the Pd adatom on a Fe2P-type Pd2Si(10-10) surface terminated by both Pd and Si atoms (ideal cut, lowest-energy termination) was studied in r2SCAN + transition-state theory with r2SCAN vibrations (remark: this method missed its lab check on pure metals' adatoms; the vibrations may not be converged with the k-points; the crystal distorts easily, so it may depend on the cell; may be far off, as the crystal is nearly unstable), where its base-10 logarithm of the defect diffusion coefficient (cm²/s) parallel to [001] at 300 °C equals -9.5, its log10 of the surface-layer thickness–diffusivity product for mass transport (δD, cm^3 s^-1), 100 °C, along [001], at exact stoichiometry equals -24.2, its log10 of the surface-layer thickness–diffusivity product for mass transport (δD, cm^3 s^-1), 300 °C, along [001], at exact stoichiometry equals -19.8 and its log10 of the surface-layer thickness–diffusivity product for mass transport (δD, cm^3 s^-1), 400 °C, along [001], at exact stoichiometry equals -18.6.
Within PBEsol + transition-state theory with r2SCAN vibrations, interstitial Cu in CuAl2 in I4/mcm (remark: the same calculation in r2SCAN missed its lab check on diffusion in compounds) is found to have a log10 D_defect (cm²/s) at 300 °C, in-plane (⊥ c) of -12.0.